Computed values

- InGa2Al2As4P (Cm): WC (remark: doubtful: it includes the strain energy of another functional's geometry) enthalpy of mixing ΔH_mix from the Cm end members InGa2Al2As5 and InGa2Al2P5 5.277 meV/atom